DFT-LDA gives spinel cadmium indate (remark: doubtful: it includes the strain energy of another functional's geometry) a formation energy from the elements of -1.69 eV per atom.
r2SCAN+rVV10 predicts that BiSbSe2Te in P2/m (remark: doubtful: it includes the strain energy of another functional's geometry) has a formation energy from the elements of -0.27 eV per atom.